Calculated properties

clean Cu(110), surface Cu atom (bonded to 7 Cu, and to Cl and Mo of the adsorbate; 0.1 Å above the adsorbate-free surface's top heavy atom; one of 4 alike) beside the adsorbed product of the step MoCl5 → MoCl4* + Cl*, areal coverage of 0.93 per square nanometer by r²SCAN on r²SCAN+rVV10 geometries (remark: the product may have lower forms) => net Bader charge of the copper atom in the ground state 0.17 e, Bader atomic charge q(Cu) in the core-hole final state, hole charge counted 0.67 e, initial-state Cu 2p3/2 CLS range over like atoms (max − min) 0.10 eV